Calculated properties

ZnGePSb (I2_12_12_1)
functional: DFT (PBEsol)
volume: 24 Å³/atom

CaMg2Sb2 (P-3m1), -1.2% uniaxial strain along [1-100]
functional: DFT (PBEsol)
mean electron effective mass: 0.30 m_e